DFT results

PET-OMAD-S (machine-learned potential) gives HfTiBi [Pnma] a bulk modulus of 110 GPa.

DFT (PBEsol) predicts that the neutral Ni self-interstitial in RuNiAl₁₂ [Amm2] (pure-element reservoirs, 28-atom supercell) has a formation energy of -0.74 eV.

TM predicts that F replacing O (site 1 of 24) in K₄H₄Se₂Mo₅O₂₃ [C2] (1 in every 46 substituted) has a net spin moment of the cell of 1 μB and a largest spin moment on one atom of 0.759 μB.

hybrid DFT (HSE06) gives HfTe [P6̄m2] a volume of 23.2 Å³ per atom.

DFT (PBEsol) predicts that a neutral Al monovacancy in SrYAl₄ [F4̄3m] (pure-element reservoirs, 24-atom supercell) has a formation energy of 1.78 eV.

rev-vdW-DF2 predicts that neutral Mo on the Ru site in Mo₅RuIrAl [Pmm2] (pure-element reservoirs, 32-atom supercell) (remark: doubtful: it includes the strain energy of another functional's geometry) has a formation energy of 0.01 eV.

DFT-LDA gives a (101̄0)-oriented surface of CsInBr₃ [R3̄] (4.7 Å slab) an ionization potential of 5.33 eV.

HISS predicts that RhTeBr [R3m] has a hole mass (harmonic mean over directions) of 0.994 m_e.

hybrid DFT (HSE06) gives HfIr₂Ga [Fmmm] an elastic Debye temperature of 341.5 K.

hybrid DFT (HSE06) predicts that a neutral Ag monovacancy (next to 6 Ag and 8 Sc) in Sc₆Ag₅Cu [Immm] (24-atom host supercell) has a density of states within about 0.4 eV of the Fermi level of 0.597 states/eV per atom.

hybrid DFT (HSE06) predicts that Sc₃SiTe₂ [C2/m] has a calculated band gap of 0.00 eV.

hybrid DFT (HSE06) gives a (1 0 0)-oriented surface of Ti₂Pd₂In [P4/mbm] (7.4 Å slab) (remark: doubtful: it includes the strain energy of another functional's geometry) a surface energy of 1.83 J/m².